r2SCAN+rVV10+SOC predicts that an isolated sheet of NbPo2H [R3m, #160] (3 layers) (remark: doubtful) has an EA of 3.6 eV.
GGA-PBEsol gives WCo8 [I4/mmm, #139] a V/N of 11 Å3/atom.
PBEsol+DMFT gives the (110) surface of BaSr2CrF8 [P-1, #2] (10.6 Å film) a largest screened d-shell local moment in the paramagnetic phase of 3.932 Bohr magnetons and a highest instantaneous on-site magnetic moment of the d electrons of 3.959 Bohr magnetons.
HISS+SOC predicts that the (100) surface of Hf2Ni2AlSb [I-42d, #122] (10.5 Å film) (remark: doubtful: it includes the strain energy of another functional's geometry) has a surface formation energy of 2.2 J/m2.
PBEsol+SOC predicts that a (010)-oriented film of lead disulfide (PbS2) (about 10 Å thick, with Mn for the outermost Pb) has a density of states within about 0.2 eV of the Fermi energy of 0.216 states/eV per atom, a highest spin magnetic moment among all atomic sites of 4.268 Bohr magnetons and a magnitude of the largest atomic orbital magnetic moment of 0.004 Bohr magnetons.
HSE predicts that Zn2Si2P3Sb [C2, #5] has a theoretical Eg of 1.6 eV.
r²SCAN predicts that WZnAl2 [I4/mmm] has a density of states within about 0.4 eV of the Fermi energy of 0.077 states/eV per atom.
GGA-PBEsol gives a neutral hydrogen interstitial in MgZn2SeTe2 [P3m1, #156] (24-atom cell, from the pure elements) an energy of formation of 1.4 eV.
HISS predicts that Li substituting for Cr in Fr2CrSe2 [Ibam] (1 in 6) has a total magnetic moment per cell of 19 Bohr magnetons and a highest spin magnetic moment among all atomic sites of 3.541 Bohr magnetons.
PET-OMAD-S (machine-learned potential) predicts that a neutral tin-on-silicon antisite defect (3-fold site) in GeSi2C2Sn [P63mc, #186] (36-atom cell, from the pure elements) has an energy of formation of 0.1 eV.
BEEF-vdW gives Nb5Mo4Cu [P4/mmm] a density of states within about 0.4 eV of the Fermi energy of 0.807 states/eV per atom.
r²SCAN gives the (001) surface of Hf6Fe5Co [Immm, #71] (13.2 Å film) (remark: doubtful) a highest spin magnetic moment among all atomic sites of 2.361 Bohr magnetons.
LDA predicts that gold at the tin position in L12 Pt3Sn (1 in 8) has a density of states within about 0.4 eV of the Fermi energy of 0.518 states/eV per atom.
PBEsol+DMFT gives a (100)-oriented film of TiFePt2 (about 8 Å thick ({110} on the underlying tetragonal axes), with Mn for the outermost Fe) a theoretical Eg of 0.0 eV.
HSE gives scandium at the manganese position in manganese aluminum (MnAl) [P4/mmm, #123] (1 in 16) (remark: doubtful: it relaxed to a cell whose proportions differ from the given one's by over 8%) an energy of substitution of -0.6 eV.
HSEsol predicts that a neutral native oxygen interstitial in MgAgSe2O6 [C2/m, #12] (30-atom cell) has a density of states within about 0.4 eV of the Fermi energy of 0.162 states/eV per atom.
rev-vdW-DF2 predicts that a neutral native platinum interstitial in Pt2B [Fddd, #70] (24-atom cell, B-rich) (remark: doubtful: it includes the strain energy of another functional's geometry) has an energy of formation of 3.2 eV.
optB86b-vdW gives Pd3Cd [P63/mmc, #194] a density of states within about 0.4 eV of the Fermi energy of 0.881 states/eV per atom.
vdW-DF-cx gives a neutral Ir-on-Si antisite (site 2 of 2) in SrCaIr2Si2 [P4mm] (24-atom cell, from the pure elements) (remark: doubtful: it includes the strain energy of another functional's geometry) an energy of formation of 2.6 eV.
HSE predicts that S substituting for O (3-fold site) in Sr2Ta2O7 [C2/m] (1 in 21) has an a of 6.814 Å, a unit-cell edge length b of 10.47 Å, a cell length c of 5.712 Å, an average distance from the dopant site to its nearest neighbor of 2.307 Å and an atomic volume change ΔΩ/Ω0 of 1.685 %.
r2SCAN+D4 predicts that bismuth at the selenium position (site 2 of 3) in Cd6S2Se3Te [Cm, #8] (1 in 9) (remark: doubtful: it includes the strain energy of another functional's geometry) has an energy of substitution of 2.6 eV.
GGA-PBEsol predicts that BaScAuTe3 [Cmcm] has a V/N of 29 Å3/atom.
GGA-PBEsol gives the (100) surface of Cu8P [I4/mmm, #139] (3.8 Å film) a density of states within about 0.2 eV of the Fermi energy of 0.432 states/eV per atom.
HSE gives a neutral manganese vacancy defect in FrMnSb [P4/nmm, #129] (24-atom cell) (remark: doubtful: the moment doesn't fit the electron count, so bands are partly filled on this k-mesh) a theoretical max. energy gap near EF of 0.545 eV, a theoretical highest occupied to lowest unoccupied eigenvalue gap of 0.000 eV, a total magnetic moment per cell of 3.5 Bohr magnetons and a highest spin magnetic moment among all atomic sites of 4.397 Bohr magnetons.